Within r²SCAN, Ba2CuZrN3 (P4/mmm) is found to have an enthalpy of formation of -1.03 eV/atom.

Hf2TaC (#20) was studied in r²SCAN, where its volume per atom equals 17.1 A^3/atom.

Measurements on FeO (NaCl type, Fm-3m) find a work function of 3.85 eV. Within r²SCAN, the (101) surface plane of iron(II) oxide (FeO) (#131) is found to have a workfunction of 4.03 eV.

BiRuF7 (#58) (non-spin-polarized) was studied in r²SCAN+rVV10, where its computed bandgap energy equals 0.00 eV.

Al2NbO5 (#14) was studied in r²SCAN, where its theoretical density equals 4.87 g/cc, its energy above the convex hull of competing phases equals 38 meV/atom and its energy of cohesion equals 6.55 eV/atom.

Within r²SCAN, strontium hydride (SrH2) (#129) is found to have a total magnetic moment per atom of 0.00 μB/atom.

The (11-20) surface plane of Th4Ir7Cu (#166) was studied in r²SCAN, where its workfunction equals 3.89 eV.

The (10-11) surface of Mo2MnIr9 (R-3m) was studied in r²SCAN+rVV10, where its workfunction equals 5.19 eV.

Hf2N2S (#71) was studied in HSE06, where its computed bandgap energy equals 3.20 eV.

Within r²SCAN+U+rVV10, Al2NbWO4Cl8 (C2/m) is found to have a volume per atom of 18.9 A^3/atom.

Mo4Si (Pccm) was studied in r²SCAN, where its theoretical density equals 9.22 g/cc, its energy above the convex hull of competing phases equals 33 meV/atom, its energy of cohesion equals 5.67 eV/atom and its DOS at the Fermi level equals 0.47 per eV per atom.

Within r²SCAN, TaCoSi2 (#58) is found to have a volume per atom of 12.9 A^3/atom.